Simulation summary

3C-SiC, O-C pair (O_C–C_Si), 3C, charge state +2, point group C3v | HSE06 at r2SCAN's lattice | average distance between the defect C atom and 3 neighboring C atoms 1.520 angstrom | average distance between the defect O atom and 3 neighboring Si atoms 1.842 angstrom